Computed values

* fluorinated monoclinic HfO$_2$ ($\bar{1}$11) with 18.3 fluorine atoms per square nanometre, after 4.6 replacements per square nanometre of an O atom by 2 fluorine atoms, one impact of a neutral 25 eV Ar atom, θ = 0°, aim point 0.1 Å from the topmost Hf atom, impact parameters 1.35 Å to F at 1.2 Å above the top and 1.67 Å to F at 1.0 Å above the top, T = 0 K, depth positive below the host's topmost atom and negative above: r2SCAN molecular dynamics (remark: the total energy wasn't well conserved; one trajectory, not a mean) slab kinetic energy at 42.8 fs 11.97 eV, slab kinetic energy at 53.2 fs 9.47 eV, slab kinetic energy at 64 fs 8.31 eV, slab kinetic energy at 74.9 fs 9.06 eV, slab kinetic energy at 115.3 fs 8.89 eV, slab kinetic energy at 407.6 fs 6.02 eV
* amorphous In-Ga-Zn oxide (In:Ga:Zn = 2:1:3), O atom (neighbours Zn at 2.03 Å (which has 4 O), In at 2.10 Å (5 O), Zn at 2.17 Å (5 O), In at 2.17 Å (6 O); 3.36 Å from the defect) at an O vacancy (charge 0; the missing O was bonded to 2 In and 2 Zn; nearest metals Zn at 1.4 Å, In at 1.8 Å, Zn at 1.9 Å, In at 2.5 Å and In at 3.5 Å): r2SCAN with a full core hole (remark: such values missed their lab check; a learned potential made the glass) O K-edge onset energy relative to that of the same atom in the defect-free cell -0.41 eV, change in oxygen K-edge X-ray absorption centroid energy from that of the same atom without the defect 0.11 eV